Formula & Symmetry & System & Theory & Result \\
\hline
Zn$_{3}$Ni$_{2}$IrLa$_{3}$ & No. 189 & - & PBEsol+DMFT & maximum PM-phase persistent d-shell moment 0.027 μB; max. instantaneous d moment 0.980 μB; quasiparticle mass renormalization 1.060 \\
Al$_{2}$Co$_{3}$Fe & No. 123 & neutral Al on the Fe site (Al$_\text{Fe}$), supercell size: 24 atoms & PBEsol+DMFT & maximum PM-phase persistent d-shell moment 2.601 μB; max. instantaneous d moment 2.805 μB \\
AlMnSc$_{2}$C & No. 12 & - & PBEsol+DMFT & maximum PM-phase persistent d-shell moment 0.466 μB; max. instantaneous d moment 2.037 μB; quasiparticle mass renormalization 1.353 \\
Ni$_{4}$ZrHf$_{2}$Si$_{4}$ & No. 71 & - & PBEsol+DMFT & maximum PM-phase persistent d-shell moment 0.047 μB; max. instantaneous d moment 1.002 μB; quasiparticle mass renormalization 1.153 \\
CoFeTi$_{2}$Sb$_{2}$ & No. 160 & neutral Sb on the Co site (Sb$_\text{Co}$), supercell size: 24 atoms & PBEsol+DMFT & maximum PM-phase persistent d-shell moment 0.142 μB; max. instantaneous d moment 1.683 μB \\
TiTaV2O6 & R3 & - & PBEsol+DMFT & maximum PM-phase persistent d-shell moment 2.667 μB; max. instantaneous d moment 2.829 μB \\
Al$_{3}$FeLa$_{3}$Si$_{2}$ & No. 157 & As on the Si site (As$_\text{Si}$), 1/6 substitution & PBEsol+DMFT & maximum PM-phase persistent d-shell moment 0.808 μB; max. instantaneous d moment 1.963 μB \\
ZrFeCo4 & F-43m & Al substituting for Fe, 1 in 4 & PBEsol+DMFT & maximum PM-phase persistent d-shell moment 2.623 μB; max. instantaneous d moment 2.804 μB \\